Computed values

Calculations on In substituting for Mo in MoSiC2 (P-4m2) (1 in 8) with r2SCAN yield a density of states within about 0.4 eV of the Fermi level of 0.566 states/eV per atom.

With PBEsol, we obtain for the neutral Al vacancy (site 3 of 4) in trigonal gallium aluminum antimonide (GaAl2Sb3) (P3m1) (36-atom cell, chemical potentials of the pure elements) (remark: doubtful) a formation energy of 2.20 eV.

With HSE06, we obtain for alpha-hexaboron monoxide a theoretical band gap of 2.80 eV.

With PBEsol, we obtain for trigonal Nb2CN (P-3m1) a lattice constant a of 3.019 Å and a lattice constant c of 16.25 Å.